Computed values

r2SCAN meta-GGA run on LaRhIn2 (space group Cmcm, no. 63) finished: net magnetization = 0.00 μ_B/atom
r2SCAN+rVV10 run on Cs2MnI6 (space group Fm-3m) (remark: the magnetic order is undecided) finished: net magnetization = 0.34 μ_B/atom
r2SCAN meta-GGA run on NaLaO2 (sodium lanthanum oxide) (space group Fd-3m, no. 227) finished: net magnetization = 0.00 μ_B/atom
r2SCAN meta-GGA run on Cs2SbO2(PO4) (space group Cmcm, no. 63) finished: net magnetization = 0.00 μ_B/atom
r2SCAN meta-GGA run on Al2BP3O12 (space group P1, no. 1) finished: net magnetization = 0.00 μ_B/atom
DFT (PBEsol) run on KNa2Ag2Cl5 (space group I4/mmm, no. 139) finished: net magnetization = 0.00 μ_B/atom
r2SCAN meta-GGA run on PdCuH (space group P213) finished: net magnetization = 0.00 μ_B/atom
r2SCAN meta-GGA run on ThOsPO (space group P4/nmm) finished: net magnetization = 0.00 μ_B/atom
DFT (PBE) run on PdPo2 (space group P-3m1, no. 164) finished: net magnetization = 0.00 μ_B/atom
r2SCAN meta-GGA run on LaBeN2 (space group C2/m, no. 12) finished: net magnetization = 0.00 μ_B/atom
r2SCAN meta-GGA run on TaB (tantalum monoboride) (space group Cmcm, no. 63) finished: net magnetization = 0.00 μ_B/atom
r2SCAN+rVV10 run on CsIF6 (cesium hexafluoroiodate(V)) (space group R-3, no. 148) finished: net magnetization = 0.00 μ_B/atom
r2SCAN meta-GGA run on RbPd4Ge3 (space group P4/mmm) finished: net magnetization = 0.00 μ_B/atom
r2SCAN meta-GGA run on Au2InGa2 (space group P6_3/mmc, no. 194) finished: net magnetization = 0.00 μ_B/atom
DFT (PBEsol) run on Cs2Pd3Si3 (space group P-62m) finished: net magnetization = 0.00 μ_B/atom
r2SCAN+rVV10 run on LiTiTe2 (space group P-3m1, no. 164) (remark: the magnetic order is undecided) finished: net magnetization = 0.25 μ_B/atom
r2SCAN+rVV10 run on NaPbOCl (space group P4/nmm) finished: net magnetization = 0.00 μ_B/atom
r2SCAN meta-GGA run on K2In2SiS4 (space group P2_12_12, no. 18) finished: net magnetization = 0.00 μ_B/atom
vdW-DF3-opt2 run on Li4AuH3 (space group R-3m, no. 166) finished: net magnetization = 0.00 μ_B/atom
r2SCAN meta-GGA run on CsIrF6 (space group R-3, no. 148) finished: net magnetization = 0.00 μ_B/atom
r2SCAN+rVV10 run on Li2Sn2Te3 (space group R-3m) finished: net magnetization = 0.00 μ_B/atom
r2SCAN+rVV10 run on cubic perovskite barium metasilicate (space group Pm-3m, no. 221) finished: net magnetization = 0.00 μ_B/atom
rev-vdW-DF2 run on InSiTe3 (space group C2/m, no. 12) finished: net magnetization = 0.00 μ_B/atom
r2SCAN meta-GGA run on Ca2NiHg (space group Cmcm, no. 63) (remark: the magnetic order is undecided) finished: net magnetization = 0.00 μ_B/atom